Simulation summary

Ba4AgAuO6 (space group Cmcm), La-for-Ba substitution (LaBa), Wyckoff position 8g (0.15, 0.93, 0.25); HSE06; transition level ε(+/-) measured from the VBM: 2.07 eV; transition level ε(+/-) measured down from the CBM: 0.99 eV
BeZnSi2P4 (space group I-4), Si on the Be site (SiBe); r²SCAN with HSE06 band edges (remark: further charges may be stable); zero-phonon line for hole capture in charge state +1: 1.40 eV; reorganization energy for hole capture by the q = +1 defect: 0.25 eV; mean phonon energy ħω for hole capture at q = +1: 43 meV; S (Huang–Rhys, lower bound) for h⁺ capture at q = +1: 5.7; classical barrier for nonradiative hole capture in charge state +1: 1.34 eV; emission peak energy for radiative hole capture in charge state +1: 1.15 eV
AgBSe2 (space group P-1); r²SCAN+rVV10; electron affinity (EA) of a single layer: 4.01 eV; layer thickness d (between outermost atomic centres): 3.35 Å; bulk interlayer spacing: 6.07 Å; minimum interatomic separation between neighbouring layers: 3.66 Å
Ba2MgB6O12 (space group R-3), N-for-O substitution (NO), 18f site at (0.05, 0.22, 0.41); r²SCAN with HSE06 band edges; number of unpaired electrons in the +1 charge state: 0.00; number of unpaired electrons in the 0 charge state: 1; number of unpaired electrons in the -1 charge state: 0.00
Ge7Si25 (space group P1), (010) slab, Ge2Si6 termination above GeSi7, from the bulk band edges; r2SCAN; ionisation energy: 4.82 eV
gurimite (Ba3V2O8), Pm-for-Ba substitution (Pm_{Ba}), Wyckoff site 6c, atomic coordinates 0, 0, 0.21; r²SCAN with HSE06 band edges; unpaired electron count excluding 4f shells at charge +1: 0.00; unpaired electron count excluding 4f shells at charge 0: 1
CrVO4-type InPO4, In self-interstitial (In_{i}); r²SCAN with HSE06 band edges (remark: further charges may be stable); zero-phonon line for hole capture in charge state +1: 3.05 eV; reorganization energy for hole capture by the q = +1 defect: 1.26 eV; mean phonon energy ħω for hole capture at q = +1: 62 meV; S (Huang–Rhys, lower bound) for h⁺ capture at q = +1: 20.3; classical barrier for nonradiative hole capture in charge state +1: 0.64 eV; emission peak energy for radiative hole capture in charge state +1: 1.79 eV
Ag3PO4 (space group I-42m), (112) slab, 3 O termination above Ag3P, from the bulk band edges; r2SCAN; ionisation energy: 6.12 eV
GdCuO2 (space group P63/mmc), neutral O vacancy, O-rich; r2SCAN; formation energy without structural relaxation: 5.88 eV; change in net magnetic moment: 0.0 Bohr magnetons
GaNbO4 (space group C2/m), (010) slab, GaNbO4 termination above GaNbO4, from the bulk band edges; HSE06; conduction band minimum below the vacuum level: 3.08 eV
beta-CaB4O7, Li-for-Ca substitution (LiCa); HSE06 (remark: further charges may be stable); transition level ε(0/-) measured from the VBM: 0.77 eV; transition level ε(0/-) measured down from the CBM: 7.82 eV
Ca2Sb2O7 (space group Imma), Ca on the Sb site (CaSb), 4d position, fractional coordinates 0.25, 0.25, 0.75, optimal growth conditions for forming this defect; r²SCAN with HSE06 band edges (remark: further charges may be stable); E_form (E_F at midgap): 4.39 eV
h-BN (space group P63/mmc), Fe on B's site; HSE06; transition level ε(+/0) measured from the VBM: 0.62 eV; transition level ε(+/0) measured down from the CBM: 4.90 eV; transition level ε(0/-) measured from the VBM: 3.63 eV; transition level ε(0/-) measured down from the CBM: 1.89 eV; transition level ε(-/2-) measured from the VBM: 5.29 eV; transition level ε(-/2-) measured down from the CBM: 0.23 eV
Ti2Ru3As2 (space group R3m), N-for-As substitution (NAs), under growth conditions most conducive to the defect, on the 3a site at (0, 0, 0.25); r²SCAN with HSE06 band edges (remark: further charges may be stable); defect formation energy of the -2 charge state for E_F at the valence band edge: 4.99 eV; defect formation energy of the -4 charge state for E_F at the valence band edge: 6.05 eV
LaRh5Si2 (space group Immm), (011) surface, ending in half a plane of La over Rh; r2SCAN; WF: 3.27 eV
Ca(PF6)F (space group P-1), neutral P vacancy (VP), P-rich conditions; r2SCAN; formation energy: 18.69 eV
TiTaO4 (space group I41md), (310) surface, ending in 2 O over 2 O, TiTa and 2 O, from the bulk band edges; HSE06; conduction band minimum below the vacuum level: 3.53 eV
Tb3Tl5 (space group Cmcm), (111) surface, ending in Tl over Tl and Tb; r2SCAN; perpendicular relaxation of the outermost thallium atoms away from the slab's central plane: -0.11 Å
Bi2Al4O9 (space group Pbam), N-for-O substitution (NO), Wyckoff position 4g (0.14, 0.07, 0); r²SCAN with HSE06 band edges (remark: further charges may be stable); luminescence band width at room temperature for capture of an electron by the defect with charge 0: 0.64 eV
monoclinic HfO2, complex of an Al-for-Hf substitution and a Sr-for-Hf substitution (AlHf–SrHf); HSE06 (remark: the host may rearrange around Al_Hf–Sr_Hf(+1); a lower state of Al_Hf–Sr_Hf(+1) may be missing; the host may rearrange around Al_Hf(+1); the host may rearrange around Sr_Hf(+2)); binding energy of the complex for Fermi level at the host's own trapped hole's level (positive means attraction): 0.65 eV
Ca5MgTe6 (space group C2/m), Mg self-interstitial (Mg_{i}); r²SCAN+rVV10 with HSE06 band edges (remark: further charges may be stable); zero-phonon line for hole capture in charge state +1: 1.37 eV; reorganization energy for hole capture by the q = +1 defect: 0.86 eV; mean phonon energy ħω for hole capture at q = +1: 21 meV; S (Huang–Rhys, lower bound) for h⁺ capture at q = +1: 41.2; classical barrier for nonradiative hole capture in charge state +1: 0.07 eV
V0.75Ti2.25B4 (space group Immm), substitutionally disordered alloy; r2SCAN; ΔE_f: -0.97 eV atom⁻¹
CrSi2-type HfSn2, (10-10) slab, a half layer of Hf termination above 2 Sn; r2SCAN; surface energy γ: 1.17 J/m2
ZnTa2O6 (space group Pbcn), Ti on Ta's site, site 4c at 0 0.78 0.25; HSE06; transition level ε(-/2-) measured from the VBM: 3.82 eV; transition level ε(-/2-) measured down from the CBM: 0.83 eV